First-principles data

When a substitutional As atom (As_Si) in c-Si (charge-state-specific ground-state geometry) is calculated with DD-r2SCAN, the elastic dipole P at charge +1, Fermi level at the valence band maximum, with Pij = P δij (positive for expansion of the host) is 1.4 eV.